TaVCu6Zn4 (I4/mmm), at 5 GPa
functional: r²SCAN
unit-cell parameter a: 3.715 Å
unit-cell parameter c: 21.62 Å
density ρ: 9.738 g/cc
mean nearest-neighbour (NN) spacing: 2.556 Å
shortest Cu–X distance (X in the first shell): 2.541 Å
longest Cu bond length in the first coordination shell: 2.676 Å

Ca2HfSnO6 (C2/m, #12)
functional: PBEsol
remark: doubtful
reciprocal of the direction-averaged inverse hole effective mass: 2.377 m₀

Ti2Mo (Fmmm, #69), keeping the V2Mo lattice
functional: HSE06
electronic density of states near the Fermi level (within about 0.2 eV): 1.024 states/eV per atom
⟨vF⟩: 3.936 10⁵ m/s

MgScGaS4 (Imma)
functional: DD-RSH-CAM
theoretical direct band gap: 1.795 eV